Formula  Space group  System  Method  Remark  Result
coherent epitaxial Pt film on W(110)  -  3-ML overlayer  r2SCAN+rVV10  -  Φ 5.81 eV; shortest interfacial bond length to substrate W 2.69 Å; QTAIM (Bader) charge per atom of the first layer -0.39 e; absolute Hirshfeld spin moment per atom of the top layer 0.00 μB; d-band centre of the outermost atomic layer, referenced to the Fermi energy -2.16 eV
initially bare Pt(111), after adsorbing 3.7 I per nm²  -  0.80 nm² cell  RPBE//r2SCAN+rVV10  r2SCAN+rVV10 missed its lab check on level shifts; r2SCAN+rVV10's magnetism here may be an artefact  Φ 4.24 eV; ΔΦ relative to the unmodified surface -1.26 eV
an adlayer of Cp on Ni-terminated δ-Ni2Si(100) (axes b < a < c)  -  1.57 nm² cell  rev-vdW-DF2  -  surface work function at 4.5 adsorbates/nm² 4.52 eV; mean Bader partial charge summed over each adsorbate, at 4.5 adsorbates per square nanometer -0.33 e
Ni(100) + 8.3 S/nm² (adsorbed on the bare surface)  -  0.96 nm² surface cell  RPBE//r2SCAN+rVV10  its electronic state is in doubt; r2SCAN+rVV10 missed its lab check on level shifts  Φ 4.97 eV; ΔΦ relative to the unmodified surface 0.20 eV
Ag  #225  unsupported nanowire of diameter 1.32 nm with its axis along [110], made, 23 atoms per period  PBEsol on rescaled r2SCAN geometries  this method missed its lab check on elements' work functions  work function Φ 4.42 eV
1,5-cyclooctadiene adsorbed as an adlayer on Rh(111)  -  1.57 nm² cell, cod: 1,5-cyclooctadiene  rev-vdW-DF2  a forced packing, past saturation  surface work function at 3.8 adsorbates/nm² 4.11 eV; mean Bader partial charge summed over each adsorbate, at 3.8 adsorbates per square nanometer -0.16 e; surface work function at 4.5 adsorbates/nm² 4.03 eV; mean Bader partial charge summed over each adsorbate, at 4.5 adsorbates per square nanometer -0.16 e
W(110) + 21.2 F/nm² (adsorbed on the bare surface)  -  0.85 nm² surface cell  rev-vdW-DF2//r2SCAN+rVV10  a rebuilt layer, which a real surface needn't reach; r2SCAN+rVV10 missed its lab check on level shifts  Φ 5.73 eV; ΔΦ relative to the unmodified surface 0.73 eV
an adlayer of atomic F on Co/Si-terminated CoSi2(110)  -  1.21 nm² cell  rev-vdW-DF2  the surface itself rearranges  surface work function at 9.9 adsorbates/nm² 6.66 eV; mean Bader partial charge summed over each adsorbate, at 9.9 adsorbates per square nanometer -0.83 e; surface work function at 13.2 adsorbates/nm² 6.53 eV; mean Bader partial charge summed over each adsorbate, at 13.2 adsorbates per square nanometer -0.83 e
coherent epitaxial Pb film on Zr(0001)  -  3-ML overlayer  r2SCAN+rVV10  the slab's magnetism may be an artefact  Φ 3.81 eV; shortest interfacial bond length to substrate Zr 3.22 Å; absolute Hirshfeld spin moment per atom of the top layer 0.00 μB
pseudomorphic Pd on Ir(100)  -  1 monolayer  r2SCAN+rVV10  -  Φ 4.96 eV; shortest interfacial bond length to substrate Ir 2.72 Å; QTAIM (Bader) charge per atom of the first layer -0.04 e; absolute Hirshfeld spin moment per atom of the top layer 0.00 μB; d-band centre of the outermost atomic layer, referenced to the Fermi energy -2.33 eV
I/ZrSi2(021) adatom layer (Si-terminated substrate, axes c < a < b)  -  surface cell area 0.92 nm²  rev-vdW-DF2  the surface itself rearranges; at best metastable in rev-vdW-DF2  surface work function at 7.6 adsorbates/nm² 4.88 eV; mean Bader partial charge summed over each adsorbate, at 7.6 adsorbates per square nanometer -0.38 e
WSi2  #139  suspended (101)-oriented film, 1.19 nm in thickness,, 12 atomic layers thick, Si surface and W subsurface layers on each side, 0.99 Å apart before relaxation  PBEsol on rescaled r2SCAN geometries  this method missed its lab check on elements' work functions  work function Φ 5.08 eV
AlRh  #221  suspended (110)-oriented film, 0.63 nm in thickness,, 3 atomic layers thick, top surface covered by an ordered hydrogen overlayer at 8 atoms nm⁻²  RPBE on rescaled r2SCAN geometries  this method missed its lab check on elements' work functions  mean work function φ (upper and lower surfaces) 4.70 eV
layer of adsorbed CO on the Si-terminated PtSi(011) slab (axes labelled so that b < a < c)  -  surface cell area 1.58 nm²  rev-vdW-DF2  at best metastable in rev-vdW-DF2; lies above a mixture of thinner and denser layers in rev-vdW-DF2  surface work function at 10.1 adsorbates/nm² 5.53 eV; mean Bader partial charge summed over each adsorbate, at 10.1 adsorbates per square nanometer -0.53 e
coherent epitaxial Re film on Au(110)  -  2-ML overlayer  r2SCAN+rVV10  -  Φ 4.84 eV; shortest interfacial bond length to substrate Au 2.92 Å; QTAIM (Bader) charge per atom of the first layer 0.19 e; absolute Hirshfeld spin moment per atom of the top layer 0.37 μB; d-band centre of the outermost atomic layer, referenced to the Fermi energy -0.82 eV
layer of adsorbed N atoms on Si/Ti-terminated C54 TiSi2(131) (lattice parameters a < b < c)  -  surface cell area 1.11 nm²  rev-vdW-DF2  the surface itself rearranges; lies above a mixture of thinner and denser layers in rev-vdW-DF2  surface work function at 7.2 adsorbates/nm² 5.05 eV; mean Bader partial charge summed over each adsorbate, at 7.2 adsorbates per square nanometer -1.94 e; surface work function at 9.0 adsorbates/nm² 5.16 eV; mean Bader partial charge summed over each adsorbate, at 9.0 adsorbates per square nanometer -1.97 e; surface work function at 10.9 adsorbates/nm² 5.33 eV; mean Bader partial charge summed over each adsorbate, at 10.9 adsorbates per square nanometer -2.01 e